Calculated properties

| Compound | Symmetry | Case | Method | Remark | Result |
|---|---|---|---|---|---|
| RbCdYBr3Cl3 | P1 | - | PBEsol | doubtful | direction-averaged hole mass m_h (harmonic mean) 2.437 m0 |
| Zr2WC2 | R3m, No. 160 | - | PBEsol | - | lowest Γ-point phonon frequency excluding acoustic modes (imaginary reported as negative) 100.8 cm-1 |
| ordered HfGa0.5Al0.5 | Fm-3m, No. 225 | - | PBEsol | - | cell volume per atom 18.2 Å³/atom |
| Sc4CNO2 | I4/mmm, No. 139 | - | optB88-vdW | - | density of states within about 0.2 eV of the Fermi energy 0.193 states/eV per atom |
| Na2PtS2 | Immm, No. 71 | - | HSE12s+SOC | - | cell volume per atom 20.0 Å³/atom |
| Si2CGe | Pmm2, No. 25 | -2.25% axial strain in the [010] direction | PET-MAD-S 1.6 (machine-learned potential) | - | E_strain 4.096 meV/atom; uniaxial stress (+ tensile, − compressive) -3.744 GPa |
| ordered TlGaS1.5Te0.5 | P3m1, No. 156 | - | MACE-MPA-0+D3(BJ) (machine-learned potential) | - | G_Hill 14.98 GPa; aggregate Young's modulus Y (VRH) 38.50 GPa; single-crystal elastic constant C11 62.58 GPa; single-crystal elastic constant C12 21.39 GPa; single-crystal elastic constant C13 13.83 GPa; single-crystal elastic constant C33 49.15 GPa |
| AlRhF6 | R-3 | - | PBEsol | - | static k value 5.2 |
| ScGaAl2N4 | P2/m | - | HSE06 | - | calculated minimum direct band gap 3.111 eV |
| AlCu | P6/mmm, No. 191 | +2.4% strain along the [1-100] axis, no transverse cell relaxation | TM | - | density of states within about 0.2 eV of the Fermi energy 0.310 states/eV per atom; uniaxial stress (+ tensile, − compressive) 4.751 GPa |
| HfAgZn2 | Fm-3m, No. 225 | - | PET-OMat-S (machine-learned potential) | - | K_0 105 GPa |
| Co3Al | I4/mmm, No. 139 | - | HSE06 | doubtful | cell volume per atom 12.0 Å³/atom |